First-principles data

formula  space group  system  theory  remark  result
metathesis reaction W(CH3)6 + AlH3 → WH(CH3)5 + AlH2(CH3) in the gas phase  -  -  PBE0-D3(BJ)//ωB97X-D3(BJ)  not checked against measurements  ΔH_rxn at 298 K -53.0 kJ/mol
amorphous Si3N4 with 4.3 F and 4.3 NH per nm²  -  band of the N-H stretch of hydrogen-bonded NH bonded to two Si (2 modes per cell), 1.2 nm² cell  DFT-PBEsol  not checked against measurements; one small patch, and a learned potential made the glass; rough, from few k-points  IR intensity per cell summed over both in-plane directions 130 km/mol
monoclinic ZrO2  P21/c  Ca on Zr's site next to a vacancy of O, charge -1, spin 1/2, on the O site with 3 Zr at a mean 2.09 Å, about C1 symmetry, nucleus: O with 2 Zr at 1.99 to 2.03 Å and 1 Ca at 2.29 Å, 3.68 Å from the atom with the most spin  hybrid DFT (HSE06)  -  p-orbital spin population in the atom's PAW sphere 0.007 electrons
added carbon atom in amorphous Ti47N33O20  -  single cell, most stable site, Ti neighbors at 2.04, 2.11, 2.12, 2.18, 2.21, 2.24 Å  DFT (r2SCAN)  a most stable site has a host atom moved to another place, and a lower one may have been missed; a learned potential made the glass  net Bader charge of the carbon atom -2.02 e; approximate partial atomic volume of carbon 2.5 Å^3; max. displacement u_max of the host atoms (reached by N) 2.80 Å
Ta  Im-3m  Co on Ta's site at the coherent twin boundary on (112), after sliding sideways from the ideal structure  DFT (r2SCAN)  -  Bader charge of Co at the site nearest the fault plane -0.82 e; nearest-neighbour distance of Co at the site closest to the fault plane 2.696 Å; net atomic charge of Co from Bader analysis, far from the fault -0.82 e; Co nearest-neighbour distance far from the fault plane 2.779 Å; relaxation volume far from the fault -6.9 Å^3
amorphous multicomponent oxide with In, Ga and Zn cations in a mole ratio of 1:2:1  -  O atom (bonded to 3 Ga; 2.69 Å from the defect) at an O vacancy holding one H (charge -1; as H on metal; the missing O was bonded to 2 Ga and 1 Zn; nearest metals Ga at 1.4 Å, Ga at 2.1 Å, Zn at 2.6 Å, Ga at 2.9 Å and Ga at 3.1 Å)  LAK on r2SCAN geometries  such values missed their lab check; a learned potential made the glass; it may ionize in a larger cell; metals trap two of the electrons, and in HSE06 such forms are almost never as stable as charge +1  C_Q(¹⁷O) 5.82 MHz
HfO2  Pca21  Sc on Hf's site, charge +1, spin 1, about C1 symmetry, nucleus: O with 3 Hf at 2.06 to 2.16 Å, 2.67 Å from the atom with the most spin  hybrid DFT (HSE06)  a lower, rearranged state exists; the electron may be partly the host's own  a_iso(¹⁷O) -2.57 MHz; anisotropic part b of the ¹⁷O hyperfine interaction (A∥ = a_iso + 2b) -3.65 MHz; ¹⁷O C_Q 1.08 MHz; asymmetry parameter of the electric-field-gradient (EFG) tensor 0.74; net unpaired spin inside the atomic Voronoi polyhedron 0.040 electrons; s contribution to the site's PAW-sphere spin magnetisation 0.001 electrons
amorphous multicomponent oxide with In, Ga and Zn cations in a mole ratio of 2:3:1  -  Zn atom (bonded to 4 O; 3.83 Å from the defect) at an O vacancy holding one H (charge +1; as H on metal; the missing O was bonded to 1 In and 2 Ga; nearest metals Ga at 1.8 Å, In at 1.9 Å, Ga at 2.8 Å, Ga at 3.3 Å and Ga at 3.4 Å)  LAK on r2SCAN geometries  such values missed their lab check; a learned potential made the glass  ⁶⁷Zn quadrupolar coupling constant C_Q 21.7 MHz
stepped Ir(100) surface with a single Ni adatom at a close-packed step  -  -  transition-state theory on r2SCAN+rVV10  this method missed its lab check on barriers; functionals disagree on its spin; the prefactor is assumed, and may be tenfold off  exchange rate per path for step descent at 25 °C 3.2e-16 s⁻¹; exchange rate per path for step descent at 100 °C 1.4e-10 s⁻¹; exchange rate per path for step descent at 250 °C 0.00038 s⁻¹; exchange rate per path for step descent at 400 °C 1.4 s⁻¹
alpha-alumina  -  O-site N next to Al-site Hf, charge +1, spin 1/2, about C1 symmetry, nucleus: O with 4 Al at 1.87 to 2.01 Å, 2.73 Å from the atom with the most spin  DD-PBE0 on HSE06 geometries  -  a_iso(¹⁷O) -4.41 MHz; anisotropic part b of the ¹⁷O hyperfine interaction (A∥ = a_iso + 2b) -3.14 MHz; ¹⁷O C_Q 2.33 MHz; net unpaired spin inside the atomic Voronoi polyhedron 0.016 electrons
the reaction SiH3Cl* → SiH3* + Cl* on Si-terminated NbSi2(10-12) precovered with 13.7 Si per nm²  -  1.53 nm² cell  harmonic transition-state theory on RPBE//rev-vdW-DF2  the layer has a lower arrangement that the search missed  log₁₀ of the surface reaction probability per collision from the gas phase at 300 °C -10.5
Mo(N(CH3)2)4* dissociation to Mo(CH3NCH2)(N(CH3)2)3* + H* on the Mo(321) slab with a pre-existing Al adlayer of 5.4 atoms per nm²  -  1.67 nm² of surface per periodic cell  RPBE//rev-vdW-DF2  the clean surface was searched harder than the layer  transition-state energy relative to that on the clean surface, both referenced to the gas phase 1.01 eV
titanium silicon carbide (Ti3SiC2)  P6_3/mmc, hexagonal  Ge diffusion via vacancies, on the Si sublattice, in a pair with one Si vacancy  RPBE on r2SCAN geometries  the same calculation in r2SCAN missed its lab check; diffusion in real samples may be far faster  diffusion activation energy at the equilibrium vacancy concentration, bulk Si reference 2.64 eV
dissociation of adsorbed CHCHNH2 into CHCHNH* and H* on Al-terminated Ni2Al3(10-11)  -  -  rev-vdW-DF2  not checked against measurements  surface reaction energy ΔE, each adsorbate in its own cell -0.63 eV
α-quartz germanium dioxide  -  H at an interstitial site, total spin moment of 1 μB in the 0 charge state and 0 μB in the -1 charge state  DD-r2SCAN  one charge is never the lowest (negative U); such values missed their lab check  E_opt (vertical), electron photoionization to the conduction band from charge -1 4.99 eV; vertical emission energy for recombination of a valence band hole with the defect in charge state -1 2.83 eV; vertical photoionisation energy for hole release from charge state 0 7.80 eV
aqueous conversion of [Y(SO4)2(H2O)7]⁻ (capped square antiprismatic, singlet, ligand bound by 2 sulfuryl O) to [Y(SO4)2(H2O)6]⁻ (dodecahedral, singlet, ligand bound by 2 sulfuryl O)  -  balanced by liquid water; ligand, in any protonation state: sulfate  r2SCAN-D4/SMD//B3LYP-D4 with no outer waters  not checked against measurements  standard Gibbs free energy change at 25 °C -2.2 kJ/mol
diamond cubic Si  Fd-3m  Al on Si's site next to B on Si's site, net spin 0 μB at charge 0 and 1 μB at charge -1  DD-r2SCAN  from an extrapolated curve; such barriers missed their lab check, and real ones can be far lower  classical barrier to electron trapping by the defect in charge state 0, from configuration-coordinate curves 2.22 eV
hydroxylated α-cristobalite SiO2(101) (single silanols, 4.9 OH/nm²)  -  band of the Si-O stretch of OH bonded to Si (the lower in wavenumber of 2 such; 2 modes per cell) at the reacting site after the step O-SiMe3* + Sn(NMe2)4 → O-Sn(NMe2)3* + SiMe3(NMe2) (earlier: SiMe3(NMe2) binds at O-H and loses NMe2 as HNMe2), cell covering 1.6 square nanometres  r2SCAN+rVV10  such values missed their lab check in r2SCAN+rVV10; the product may have lower forms  mean harmonic wavenumber weighted by IR intensity 908 cm^-1; harmonic band position after H → D exchange 918 cm^-1
B1 magnesium oxide  -  Mg-site Na next to O-site N, ground-state configuration in each charge state  DD-r2SCAN  the supercell may bias an open shell's anisotropy; not checked against measurements  lowest eigenvalue of the elastic dipole tensor in charge state -1, with the Fermi level at the VBM (positive for lattice expansion) 8.9 eV; intermediate principal component of the defect elastic dipole in charge state -1, Fermi energy at the valence-band maximum, positive for a defect that expands the host 9.6 eV; largest eigenvalue of the defect force-dipole tensor at charge -1, with the Fermi level at the valence band edge (positive when the defect expands the lattice) 9.6 eV
rock-salt lead selenide  -  Pb-site Hf  HSE06 + a hydrogenic model with r2SCAN's band mass  spin-orbit coupling matters here, and is left out; less sure for a partly filled d or f shell; this method missed its lab check  (2+/1+) double donor level above the valence band 0.72 eV; (2+/1+) double donor level below the conduction band 0.00 eV; (1+/0) donor level above the valence band 0.72 eV; (1+/0) donor level below the conduction band 0.00 eV
ordered Hf0.5Zr0.5O2  Pc, monoclinic  O-site F next to Hf-site Al, polar orthorhombic phase, Hf and Zr in alternate (001) planes, charge -1, spin 1/2, on the O site with 2 Hf and 1 Zr at a mean 2.11 Å, about C1 symmetry, nucleus: Zr with 6 O at 2.05 to 2.25 Å and 1 F at 2.56 Å, with the most spin  hybrid DFT (HSE06)  hardly checked against measurements for such a metal; much of the isotropic part may be the PAW potential's error; the isotropic part is numerically unsure by about 3 MHz; the orbital term is left out, and may be large; the isotropic part lacks core polarization  ⁹¹Zr isotropic hyperfine coupling constant 49.4 MHz
gas-phase dissociative ionization e⁻ + Ir(dmae) → Ir + dmae⁺ (rearranged) + 2 e⁻  -  dmae: 2-dimethylaminoethoxo  CCSD(T)//ωB97X-D3(BJ)  not checked against measurements  reaction threshold energy from thermochemistry at 0 K 8.26 eV
germanium (Ge)  Fd-3m, cubic  Pb substituting for Ge at an undissociated screw dislocation, Burgers vector 1/2⟨110⟩, line along ⟨110⟩, core structure: glide set, reconstructed with a double period, one defect per 16.1 Å of line  DFT (r2SCAN)  -  shortest interatomic distance from Pb in the bulk crystal (charge state 0) 2.64 Å; Löwdin charge of Pb in the bulk, charge state 0 0.17 e; V_rel in bulk (charge state 0) 15.2 Å^3
amorphous InGaO_x (In/Ga = 1/1)  -  Ga atom (with a share of the trapped electrons; neighbours O at 1.88, 1.95 and 1.99 Å; nearest metal Ga at 2.55 Å; 1.69 Å from the defect) at an O vacancy (charge 0; the missing O was bonded to 1 In and 2 Ga; nearest metals Ga at 1.5 Å, Ga at 1.7 Å, In at 2.3 Å, In at 3.5 Å and In at 3.6 Å)  LAK ΔSCF on r2SCAN geometries  not checked against measurements; a learned potential made the glass  Ga 2p core-level binding energy shift relative to the Ga average in the defect-free film -0.51 eV